At the r2SCAN+rVV10 level, DyCe₃Rb₄S₈ (R3̄m) shows an electron effective mass m_n* (density of states) of 0.74 m0, an electron effective density of states (Nc) at 300 K of 1.6e+19 per cm³, an E(next same-spin CB) − E(lowest CB) of 0.01 eV, an energy of the opposite-spin conduction band minimum above the CBM of 0.04 eV, a m_dh* of 18 m0 and a VB effective density of states at 300 K of 1.9e+21 per cm³. According to HSE06, Tb3YN4 (Cmmm) (remark: 4f levels left out) has a calculated E_g of 0.86 eV. According to r²SCAN, Sc₈P₄S₃ (C2/m) has an enthalpy of formation of -1.79 eV per atom. According to r²SCAN, AmCa₂SbO₆ (Pc) has a site-resolved magnetic moment (Am) of 5.39 μB.